formula & case & theory & remark & C_Q (e²qQ/h) of ⁶⁷Zn [MHz] \\
\hline
amorphous In-Zn oxide (In:Zn = 1:3) & Zn atom (bonded to 4 O; to 5 O without the defect; 3.95 Å from the defect) at an O vacancy (charge +2; the missing O was bonded to 4 Zn; nearest metals Zn at 1.9 Å, Zn at 2.1 Å, Zn at 2.4 Å, Zn at 2.9 Å and Zn at 2.9 Å) & HSE06 on r2SCAN geometries & such values missed their lab check; a learned potential made the glass & 14.8 \\